Computed values

At the DFT-PBEsol level, AlInO6Zn3 [R3m, no. 160] (remark: doubtful: the gap is so narrow that the bands may be inverted) shows a CBM effective mass of 0.14 m₀.
At the DFT (LDA) level, ordered MoSe1.5Te0.5 [P3m1, no. 156] ((0001) plane strained biaxially by -1%) shows a CBM effective mass of 0.48 m₀.